compound, space group, functional, remark, D(E) averaged from about 0.2 eV below to about 0.2 eV above EF [states/eV per atom]
Se, C2/m, PBE+D3(BJ), doubtful, 0.173